Computed values

CHOH* → COH* + H* on Co/Si-terminated CoSi2(110) by RPBE//rev-vdW-DF2 => activation barrier from the adsorbed reactant 1.07 eV
reaction Ir(EtCp)* → Ir* + (EtCp)* on Si-terminated IrSi(011) (axes b < a < c) by optB88-vdW//rev-vdW-DF2 (remark: the same calculation in rev-vdW-DF2 missed its lab check; DFT didn't follow the whole path) => activation barrier from the adsorbed reactant 2.47 eV
CHCHO* → C2H2* + O* on Ru(0001) by r²SCAN+rVV10//rev-vdW-DF2 (remark: the same calculation in rev-vdW-DF2 missed its lab check) => activation barrier from the adsorbed reactant 0.98 eV
CHOH* → COH* + H* on Mo(111) by RPBE//rev-vdW-DF2 => activation barrier from the adsorbed reactant 0.50 eV
loss of N(CH3)2 from surface-bound AlH2(N(CH3)2), giving AlH2* + N(CH3)2*, on Al/Ni-terminated NiAl(110) by optB88-vdW//rev-vdW-DF2 (remark: the same calculation in rev-vdW-DF2 missed its lab check) => activation barrier from the adsorbed reactant 1.09 eV, energy of the transition state relative to the gas-phase reactant -1.26 eV
reaction Ti(CH3CH(CH3)OH)(CH3CH(CH3)O)2N* → Ti(CH3CH(CH3)O)2N* + CH3CH(CH3)OH* on N/Ti-terminated TiN(100) by optB88-vdW//rev-vdW-DF2 (remark: the same calculation in rev-vdW-DF2 missed its lab check; the top lies below the separated reactants or products) => activation barrier from the adsorbed reactant 0.41 eV
elementary step CH3CH2CH2* → CH3CH2CH* + H* on the Ni-terminated (100) surface of δ-Ni2Si (axes b < a < c) by rev-vdW-DF2 (remark: this method missed its lab check) => activation barrier from the adsorbed reactant 0.63 eV
reaction Ta(N(CH3)2)2(NH3)* → Ta(N(CH3)2)2* + NH3* on N-terminated ε-TaN(10-11) by RPBE//rev-vdW-DF2 => activation barrier from the adsorbed reactant 0.47 eV
SiBr2I2* decomposition to SiBrI2* + Br* on the Si termination of C49-TiSi2(021) in the a < c < b cell setting by r²SCAN+rVV10//rev-vdW-DF2 (remark: the same calculation in rev-vdW-DF2 missed its lab check; the path may rise further; only an estimate, as no saddle converged) => activation barrier from the adsorbed reactant 0.06 eV, energy of the transition state relative to the gas-phase reactant -0.50 eV
the reaction Ni(dmap)* → Ni(CH3N(CH3)CH2C(CH3)O)* + H* on Ni(111), dmap: 1-dimethylamino-2-propoxide by optB88-vdW//rev-vdW-DF2 (remark: the same calculation in rev-vdW-DF2 missed its lab check) => activation barrier from the adsorbed reactant 0.95 eV
CHCH(C)O* → CHCHO* + C* on Rh(211) by r²SCAN+rVV10//rev-vdW-DF2 (remark: the same calculation in rev-vdW-DF2 missed its lab check; the slab's lower magnetic state isn't used) => activation barrier from the adsorbed reactant 0.41 eV
cyclo[CH(SiI)CHCHCHCH](ads) → Cp(ads) + SiI(ads) on the mixed Ru/Si-terminated (110) surface of CsCl-structured RuSi by optB88-vdW//rev-vdW-DF2 (remark: the same calculation in rev-vdW-DF2 missed its lab check) => activation barrier from the adsorbed reactant 0.76 eV
CH3CCH* → CH3CC* + H* on the Si-terminated NbSi2(10-12) surface by optB88-vdW//rev-vdW-DF2 (remark: the same calculation in rev-vdW-DF2 missed its lab check) => activation barrier from the adsorbed reactant 1.23 eV, energy of the transition state relative to the gas-phase reactant -1.27 eV
reaction Mo(CH3C(CH2)(CH3)N)* → Mo* + CH3C(CH2)(CH3)N* on Mo/Si-terminated tetragonal MoSi2(110) by optB88-vdW//rev-vdW-DF2 (remark: the same calculation in rev-vdW-DF2 missed its lab check; the saddle has no imaginary mode on a rigid slab) => activation barrier from the adsorbed reactant 1.03 eV
reaction Mo((CH3)3CN)(N(CH3)2)* → Mo((CH3)3CN)* + N(CH3)2* on Si-terminated Mo3Si(110) by optB88-vdW//rev-vdW-DF2 (remark: the same calculation in rev-vdW-DF2 missed its lab check) => activation barrier from the adsorbed reactant 1.03 eV
the reaction SiF2CH3* → CH3* + SiF2* on Co/Si-terminated CoSi(100) by RPBE//rev-vdW-DF2 => activation barrier from the adsorbed reactant 0.88 eV